[r2SCAN+rVV10] antiparallel bilayer of Bi2Se3 on InSe with its upper layer shifted 1/6 of the cell's long diagonal from AbbA AcBaC stacking, sites lettered from the bottom, anions in capitals, strained to a common lattice, AbbA BaCbA is at 1/3 (remark: not checked against measurements): energy relative to AbbA BaCbA stacking = 56.48 meV per unit cell, spacing of the atomic planes bounding the van der Waals gap = 3.464 Å, dipole potential step (upper vacuum relative to lower vacuum) = -18.4 mV